Simulation summary

formula  space group  case  functional  remark  result  experiment
FeB-type HfSi  Pnma  (001) surface, 10.4 Å film  PBEsol  -  near-Fermi-level density of states (DOS, window half-width ≈ 0.2 eV) 0.626 states/eV per atom  -
Mg3STe2  No. 156  (11-20) surface, 4.4 Å film  HSE06@PBE  -  calculated direct band gap 3.449 eV  -
ordered W0.5Mo0.5N  No. 156  (11-20) surface, 8.7 Å film  LDA  -  electron work function 4.48 eV  -
ordered PtPd3Si0.5Ge3.5  No. 8  -  r2SCAN  -  calculated bandgap 0.00 eV  -
wurtzite CdSe  P63mc  (10-10) surface, 7.4 Å film  r2SCAN  doubtful: it includes the strain energy of another functional's geometry  surface energy 0.32 J/m^2  -
WSeTe  No. 186  2D slab, 1 layer  HSEsol  doubtful  ionization energy 5.02 eV  -
FeSi-type MnSi  -  (001) surface, 9.0 Å film  PBE  -  mean nearest-neighbour (NN) spacing 2.341 Å; slab thickness between the outermost nuclei 7.638 Å; shortest interatomic contact 2.300 Å  -
ScGaAlN3  No. 44  (010) surface, 4.4 Å film  PBE  -  ionization energy 4.41 eV  -
wurtzite AlN  -  (10-10) surface, 10.8 Å film  rVV10  -  ionization energy 5.79 eV  AlN (P63mc): ionisation energy = 9.5 eV (air-exposed epitaxial film, unchanged after sputter and anneal, synchrotron ARUPS)
Ag3O4  P21/c  neutral O vacancy (site 1 of 2), 28-atom cell  PBE  -  near-Fermi-level density of states (DOS, window half-width ≈ 0.4 eV) 0.385 states/eV per atom  -
MnB2  No. 191  neutral H in an interstitial position (H_i), 24-atom cell, B-rich  PBEsol  -  defect formation energy 2.03 eV  -
Fe3NiB2  No. 42  (110) surface, 5.3 Å film  PBE  -  magnetization M 1.08 μB per atom  -
TiSiC2  No. 160  -  MACE-MPA-0 (machine-learned potential)  -  formation energy from the elements -0.07 eV atom⁻¹  -
CsCl-type ScAg  -  (110) surface, 14.4 Å film  PBEsol  -  electron work function 3.69 eV  -
Li2PtOsO6  No. 148  -  PBE  -  lattice constant a 5.138 Å; lattice constant c 13.35 Å  -
ordered W0.25Mo0.75S0.25Te1.75  No. 6  neutral Mo vacancy (V_Mo) (site 2 of 3), 48-atom cell, from the pure elements  PET-MAD-S 1.6 (machine-learned potential)  doubtful: it includes the strain energy of another functional's geometry  defect formation energy 2.13 eV  -